Calculated properties

formula & system & method & remark & result \\
\hline
amorphous Si3N4 with 4.3 NH2 and 4.3 NH per nm² & reaction [C5H7O2]* + Ru(chd)(CO)3 → [C5H7O2]Ru(chd)(CO)2* + CO (Ru(chd)(CO)3 = tricarbonyl(1,3-cyclohexadiene)ruthenium) at a full inhibitor layer of acetylacetone (enol) (bound by Hacac + NH2* → C5H7O2* + NH3; 3.4 per nm²), less one molecule per cell,, 1.16 nm² cell, gas at 10 Pa & transition-state theory on ωB97M-V//r2SCAN+rVV10 & not checked against measurements; a lower path may exist; from a constrained structure, not a true saddle; its edge-sharing tetrahedra may be unusually reactive; one patch of a glass that a learned potential made; the slab has a lower form; with estimated vibrations & kB T² d ln k/dT for the reaction from the adsorbed state at 250 °C 1.90 eV; log10 k_fwd (k_fwd in s⁻¹, adsorbed reactant) at 250 °C -4.8; log10 kr (reverse reaction, kr in s⁻¹) at 250 °C 7.0; log10 of the reactive uptake coefficient at 250 °C -15.6 \\
pristine (100) surface of TiN & reaction RuCp2 → C10H9Ru* + H* (by C-H scission, with the H going to the surface's N; RuCp2 = bis(cyclopentadienyl)ruthenium) at a full inhibitor layer of pyridine (bound by pyridine → C5H4N* + ½ H2; 4.5 per nm²), less one molecule per cell,, 1.78 nm² supercell, gas pressure 10 Pa & transition-state theory on optB88-vdW//r2SCAN+rVV10 & not checked against measurements; a higher saddle may lie on the way; an unconfirmed saddle; other bonds change too; the inhibitors move aside, over an unknown barrier; with estimated vibrations & kB T² d ln k/dT for the reaction from the adsorbed state at 250 °C 2.08 eV; log10 k_fwd (k_fwd in s⁻¹, adsorbed reactant) at 250 °C -7.3; log10 kr (reverse reaction, kr in s⁻¹) at 250 °C 10.8; log₁₀ of the forward reaction rate per surface site (s⁻¹) at 250 °C, back reaction ignored -13.5 \\
clean (111) facet of Cu & reaction Ru(EtCp)2 → Ru(EtCp)* + EtCp* (Ru(EtCp)2 = bis(ethylcyclopentadienyl)ruthenium) at a full inhibitor layer of benzotriazole (bound by benzotriazole → C6H4N3* + ½ H2; 4.7 per nm²), 1.48 nm² supercell, gas pressure 10 Pa & transition-state theory on optB88-vdW//r2SCAN+rVV10 & not checked against measurements; a surface atom is drawn up, over an unknown barrier; from a constrained structure, not a true saddle; with estimated vibrations & kB T² d ln k/dT for the reaction from the adsorbed state at 250 °C 3.93 eV; log10 k_fwd (k_fwd in s⁻¹, adsorbed reactant) at 250 °C -24.0; log10 of the reactive uptake coefficient at 250 °C -36.0 \\
methylated amorphous SiO2 (a model of SiOCH), with 2.8 Si-CH3 and 1.4 OH per nm² & reaction C4H10O3P* + H2O → BuPO3H2 + OH* at a full inhibitor layer of butylphosphonic acid (bound by BuPO3H2 + OH* → PC4H10O3* + H2O; 0.7 per nm²), 1.45 nm² cell, gas at 10 Pa & transition-state theory on r2SCAN+rVV10 & this method missed its lab check on layers' densities and losses; one patch of a glass that a learned potential made; the products lie above the transition state; the saddle covers only an earlier part of the step; the slab may have a lower form & kB T² d ln k/dT for the reaction from the adsorbed state at 250 °C 0.62 eV; lg(A/s⁻¹) for the forward reaction of the adsorbed reactant, T = 250 °C 12.0; log10 k_fwd (k_fwd in s⁻¹, adsorbed reactant) at 250 °C 5.9; log10 of the reactive uptake coefficient at 250 °C -5.5 \\
clean (110) facet of Mo & reaction CH3S* + H2 → MeSH + H* at a full inhibitor layer of methanethiol (bound by MeSH → CH3S* + ½ H2; 7.8 per nm²), 1.54 nm² supercell, gas pressure 10 Pa & transition-state theory on optB88-vdW//r2SCAN+rVV10 & r2SCAN+rVV10 missed its lab check on layers' densities and losses & kB T² d ln k/dT for the reaction from the adsorbed state at 250 °C 1.05 eV; log10 k_fwd (k_fwd in s⁻¹, adsorbed reactant) at 250 °C -1.5; log10 kr (reverse reaction, kr in s⁻¹) at 250 °C 11.0; log10 of the reactive uptake coefficient at 250 °C -13.2 \\
bare Si0.5Ge0.5(100), with buckled dimers (p(2×2)) & reaction GeH4 → GeH3* + H*, 1.22 nm² cell, gas at 10 Pa & transition-state theory on rev-vdW-DF2//r2SCAN+rVV10 & this method missed its lab check on sticking probabilities; a lower path may exist; one random arrangement of the alloy & kB T² d ln k/dT for the reaction from the adsorbed state at 250 °C 0.35 eV; log10 k_fwd (k_fwd in s⁻¹, adsorbed reactant) at 250 °C 9.0; log10 kr (reverse reaction, kr in s⁻¹) at 250 °C -1.7; log₁₀ of the forward reaction rate per surface site (s⁻¹) at 250 °C, back reaction ignored 1.3 \\
clean (0001) facet of Ru & reaction HfCp(NMe2)3 → C11H22HfN3* + H* (by C-H scission; HfCp(NMe2)3 = (cyclopentadienyl)tris(dimethylamido)hafnium) at a full inhibitor layer of 3-hexyne (bound by hexyne → C6H9* + ½ H2; 3.2 per nm²), 1.57 nm² supercell, gas pressure 10 Pa & transition-state theory on optB88-vdW//r2SCAN+rVV10 & not checked against measurements; with estimated vibrations & kB T² d ln k/dT for the reaction from the adsorbed state at 250 °C 1.84 eV; log10 k_fwd (k_fwd in s⁻¹, adsorbed reactant) at 250 °C -9.4; log10 of the reactive uptake coefficient at 250 °C -19.6 \\
amorphous Al2O3 with 7.2 OH/nm² & reaction O-H* + SiMe2(nBu)(NMe2) → O-SiMe2(nBu)* + HNMe2 (SiMe2(nBu)(NMe2) = butyl(dimethylamino)dimethylsilane), 2.22 nm² supercell, gas pressure 10 Pa & transition-state theory on rev-vdW-DF2//r2SCAN+rVV10 & this method missed its lab check on sticking probabilities; a lower path may exist; one patch of a glass that a learned potential made; the slab has a lower form & kB T² d ln k/dT for the reaction from the adsorbed state at 250 °C 0.95 eV; log10 k_fwd (k_fwd in s⁻¹, adsorbed reactant) at 250 °C 3.0; log10 kr (reverse reaction, kr in s⁻¹) at 250 °C -1.8; log10 of the reactive uptake coefficient at 250 °C -7.5 \\
amorphous HfO2 with 6.7 OH/nm² & reaction O-H* + Hf(MeCp)2Me2 → O-Hf(MeCp)2Me* + CH4 (Hf(MeCp)2Me2 = dimethylbis(methylcyclopentadienyl)hafnium) at a full inhibitor layer of butanethiol (bound by BuSH + OH* → C4H9S* + H2O; 3.3 per nm²), less one molecule per cell,, 1.19 nm² supercell, gas pressure 10 Pa & transition-state theory on optB88-vdW//r2SCAN+rVV10 & not checked against measurements; one patch of a glass that a learned potential made; with estimated vibrations & kB T² d ln k/dT for the reaction from the adsorbed state at 250 °C 0.41 eV; log10 k_fwd (k_fwd in s⁻¹, adsorbed reactant) at 250 °C 7.7; log10 kr (reverse reaction, kr in s⁻¹) at 250 °C -10.9; lg(k_des/s⁻¹) for gaseous product desorption, T = 250 °C 13.0; log10 of the reactive uptake coefficient at 250 °C -0.6 \\
amorphous TiO2 with 4.1 OH per nm² & reaction C4H10O3P* + H2O → BuPO3H2 + OH* at a full inhibitor layer of butylphosphonic acid (bound by BuPO3H2 + OH* → PC4H10O3* + H2O; 3.4 per nm²), 1.46 nm² cell, gas at 10 Pa & transition-state theory on ωB97M-V//r2SCAN+rVV10 & r2SCAN+rVV10 missed its lab check on layers' densities and losses; an unconfirmed saddle; one patch of a glass that a learned potential made; the products lie above the transition state; the saddle covers only an earlier part of the step; the saddle covers only part of the step; the top comes before the co-reactant splits; with estimated vibrations & kB T² d ln k/dT for the reaction from the adsorbed state at 250 °C 0.76 eV; log10 k_fwd (k_fwd in s⁻¹, adsorbed reactant) at 250 °C 7.4; log10 of the reactive uptake coefficient at 250 °C -14.9 \\
amorphous MoO3 with 4.1 OH per nm² (a model of molybdenum's native oxide) & reaction [C4H9O3P]H* + MoO2Cl2 → [C4H9O3P]MoO2Cl* + HCl at a full inhibitor layer of butylphosphonic acid (bound by BuPO3H2 + OH* → PC4H10O3* + H2O; 3.4 per nm²), 1.46 nm² cell, gas at 10 Pa & transition-state theory on HSE06-D3(BJ)//r2SCAN+rVV10 & not checked against measurements; from a constrained structure, not a true saddle; one patch of a glass that a learned potential made; with estimated vibrations & kB T² d ln k/dT for the reaction from the adsorbed state at 400 °C 0.44 eV; log10 k_fwd (k_fwd in s⁻¹, adsorbed reactant) at 400 °C 9.9; log10 of the reactive uptake coefficient at 400 °C -3.1 \\
clean (0001) facet of Co & reaction Ti(NMe2)4 → C8H23N4Ti* + H* (by C-H scission; Ti(NMe2)4 = tetrakis(dimethylamido)titanium), 0.84 nm² supercell, gas pressure 10 Pa & transition-state theory on rev-vdW-DF2//r2SCAN+rVV10 & this method missed its lab check on sticking probabilities; crowded by its periodic images; with estimated vibrations & kB T² d ln k/dT for the reaction from the adsorbed state at 250 °C 0.33 eV; log10 k_fwd (k_fwd in s⁻¹, adsorbed reactant) at 250 °C 9.5; log10 kr (reverse reaction, kr in s⁻¹) at 250 °C 7.0; log10 of the reactive uptake coefficient at 250 °C 0.0 \\